{"compound": "IrAg3Cl6F2", "space_group": "C2/m, no. 12", "method": "r²SCAN", "μ_Ir [μ_B]": 0.41, "μ_F [μ_B]": 0.14}
{"compound": "VCo7 intermetallic", "space_group": "P-6m2, no. 187", "method": "r²SCAN", "μ_V [μ_B]": -1.57}
{"compound": "actinium aluminum plutonium oxide (AcAlPuO6)", "space_group": "P312, no. 149", "method": "r²SCAN", "μ_Pu [μ_B]": 2.07, "μ_O [μ_B]": -0.07}
{"compound": "Y2Fe2Co15 intermetallic", "space_group": "R-3m, no. 166", "method": "r²SCAN", "μ_Y [μ_B]": -0.27, "μ_Fe [μ_B]": 2.92}
{"compound": "CoNi2Pt8 intermetallic", "space_group": "C2/m, no. 12", "method": "r²SCAN", "μ_Co [μ_B]": 2.28, "μ_Ni [μ_B]": 1.05}
{"compound": "potassium americium oxide (K4AmO4)", "space_group": "C2/m, no. 12", "method": "r²SCAN", "μ_Am [μ_B]": 4.64}
{"compound": "cesium scandium uranium sulfide (Cs2Sc2US6)", "space_group": "C2/m, no. 12", "method": "r²SCAN+rVV10", "μ_U [μ_B]": 1.89}
{"compound": "C1b RhMnSb", "method": "r²SCAN", "μ_Mn [μ_B]": 3.94, "μ_Rh [μ_B]": -0.10, "μ_Sb [μ_B]": -0.10}
{"compound": "Ni3RhPt3 intermetallic", "space_group": "R-3, no. 148", "method": "r²SCAN", "μ_Ni [μ_B]": 1.00, "μ_Rh [μ_B]": 0.97, "μ_Pt [μ_B]": 0.40}
{"compound": "CeCrP2N6", "space_group": "C2/c", "method": "r²SCAN", "μ_Ce [μ_B]": 0.18, "μ_Cr [μ_B]": 1.92}
{"compound": "gold plutonium chloride (Au2PuCl6)", "space_group": "C2/c, no. 15", "method": "r²SCAN+rVV10", "μ_Pu [μ_B]": 3.95}
{"compound": "K3LiMn2Cl9", "space_group": "P-3m1", "method": "r²SCAN+U", "μ_Mn [μ_B]": 4.18}
{"compound": "Fe6ZnAl intermetallic", "space_group": "Amm2, no. 38", "method": "r²SCAN", "μ_Zn [μ_B]": -0.08, "μ_Al [μ_B]": -0.14}
{"compound": "MnAu6Ga2", "space_group": "C2/c", "method": "r²SCAN", "μ_Mn [μ_B]": 4.25}
{"compound": "KGdP4O12", "space_group": "C2/c", "method": "r²SCAN", "μ_Gd [μ_B]": 6.89}
{"compound": "potassium silver nickel chloride (K3Ag2NiCl8)", "space_group": "P-3m1, no. 164", "method": "r²SCAN+U+rVV10", "μ_Ag [μ_B]": -0.12, "μ_Ni [μ_B]": 1.48}